{"formula": "FrAuBr3", "sg": "I4/mmm", "xc": "r2SCAN+rVV10", "conduction-band density-of-states effective mass [m0]": 1.5, "conduction-band effective DOS at 300 K [per cm³]": 4.6e+19, "energy difference between the first and second conduction bands [eV]": 2.52, "hole effective mass [m0]": 0.19, "density-of-states mass md* for holes [m0]": 0.79, "effective valence band density of states (300 K) [per cm³]": 1.8e+19}
{"formula": "NiNbON", "sg": "P4/nmm, no. 129", "xc": "HSE06 hybrid DFT", "theoretical bandgap [eV]": 0.00}
{"formula": "RbGeVBr6", "sg": "P312", "xc": "HSE06 hybrid DFT", "largest absolute integrated magnetization in any V atomic sphere [Bohr magnetons]": 1.85}
{"formula": "Th5Sn3", "sg": "P63/mcm", "xc": "r2SCAN meta-GGA", "partial DOS of Th 6d states at EF per eV and Th atom": 0.59, "partial DOS of Th 5f states at EF per eV and Th atom": 0.17, "partial DOS of Sn 5s states at EF per eV and Sn atom": 0.006, "partial DOS of Sn 5p states at EF per eV and Sn atom": 0.11}
{"formula": "PbU2Se5", "sg": "P2_1/c, no. 14", "xc": "r2SCAN+rVV10", "6s-projected electron count per Pb site in the occupied bands": 1.9, "mean energy of the filled lead 6s states measured from the valence band edge [eV]": -7.68, "6p-projected electron count per Pb site in the occupied bands": 1.5, "6d-projected electron count per U site in the occupied bands": 2.4, "5f-projected electron count per U site in the occupied bands": 2.9, "mean energy of the filled uranium 5f states measured from the valence band edge [eV]": -0.81}
{"formula": "Mg2In3CrS8", "sg": "R-3m, no. 166", "xc": "HSE06 hybrid DFT", "theoretical direct band gap [eV]": 2.60}
{"formula": "MnAmSe3", "sg": "Cmcm, no. 63", "xc": "r2SCAN meta-GGA", "partial DOS of Mn 3d states at EF per eV and Mn atom": 0.20, "partial DOS of Am 6d states at EF per eV and Am atom": 0.20, "partial DOS of Am 5f states at EF per eV and Am atom": 1.98, "partial DOS of Se 4p states at EF per eV and Se atom": 0.39}
{"formula": "CsGdNiS3", "sg": "P2_1/m, no. 11", "xc": "r2SCAN+rVV10", "closest Ni–S contact distance [Å]": 2.24, "closest Gd–S contact distance [Å]": 2.72, "closest Cs–S contact distance [Å]": 3.48}
{"formula": "Sc(OH)2Cl", "sg": "P2_1/m, no. 11", "xc": "r2SCAN+rVV10", "Vzz(Sc) [×10²¹ V/m²]": 2.47, "electric field gradient asymmetry η at the scandium nucleus": 0.24, "modulus of the scandium nuclear quadrupole coupling e²Qq/h [MHz]": 13.1, "Sc NQR frequency ν_NQR (highest line) [MHz]": 2.80, "Vzz(Cl) [×10²¹ V/m²]": -6.56, "electric field gradient asymmetry η at the chlorine nucleus": 0.69}
{"formula": "AgAl5Se8", "sg": "P-42m, no. 111", "xc": "r2SCAN+rVV10", "cell volume per atom [Å^3/atom]": 24.5}
{"formula": "Ti2CoPdCu2Al2", "sg": "P-4m2", "xc": "r2SCAN meta-GGA", "modulus of the cobalt nuclear quadrupole coupling e²Qq/h [MHz]": 2.44, "Co NQR frequency ν_NQR (highest line) [MHz]": 0.506, "Vzz(Pd) [×10²¹ V/m²]": -0.91, "electric field gradient asymmetry η at the palladium nucleus": 0.80, "modulus of the palladium nuclear quadrupole coupling e²Qq/h [MHz]": 14.6, "Pd NQR frequency ν_NQR (highest line) [MHz]": 3.98}
{"formula": "Zn3Fe4Mo6O24", "sg": "P-1, no. 2", "xc": "r2SCAN+U", "cell volume per atom [Å^3/atom]": 13.9}
{"formula": "FeThBr6", "sg": "C2/c, no. 15", "xc": "r2SCAN+U+rVV10", "closest Fe–Br contact distance [Å]": 2.64, "closest Th–Br contact distance [Å]": 2.83}
{"formula": "CuCl2·2H2O", "sg": "Pmna, no. 53", "xc": "r2SCAN+rVV10 shifted to the HSE06 gap", "refractive index na at 589 nm": 1.69, "refractive index for 589 nm light polarised parallel to the b-axis": 1.72, "RI at 589 nm (along c)": 1.80, "experiment": "refractive index = 1.644 (eriochalcite, at 589 nm), refractive index = 1.684 (orthorhombic)"}
{"formula": "Sr4NiCoFe2O12", "sg": "Cm", "xc": "HSE06 hybrid DFT", "theoretical bandgap [eV]": 0.00}
{"formula": "SrCa2Ni", "sg": "Cmcm", "xc": "r2SCAN+rVV10", "width of the hyperbolic region [eV]": 0.00, "average interband contribution to Im(ε) in the 800–2500 nm range": 34}